First-principles data

- amorphous Ga2O3 (a-Ga2O3), O atom (neighbours Ga at 1.87 Å (which has 4 O), Ga at 1.89 Å (5 O), Ga at 1.89 Å (4 O); 3.48 Å from the defect) at an O vacancy holding two H (charge 0; as two H on metals; the missing O was bonded to 3 Ga; nearest metals Ga at 1.6 Å, Ga at 1.8 Å, Ga at 2.7 Å, Ga at 2.8 Å and Ga at 3.4 Å): LAK on r2SCAN geometries (remark: such values missed their lab check; a learned potential made the glass) ¹⁷O C_Q 6.13 MHz, asymmetry η_Q of the quadrupole coupling tensor 0.31